NbCo5 [F-43m], Zr substituting for Nb, 1 in 4 by AM05 → N(E) within ~0.4 eV of EF 1.441 states/eV per atom, spin polarization ratio near the Fermi energy -63.63 %, net spin magnetisation per cell 24.33 Bohr magnetons, largest on-site spin moment 1.609 Bohr magnetons
Ti [#166], (11-20) slab, 5.8 Å film by LDA → workfunction 3.3 eV [measured: Ti (P63/mmc): work function 4.1 eV (approximate value, photoelectric threshold)]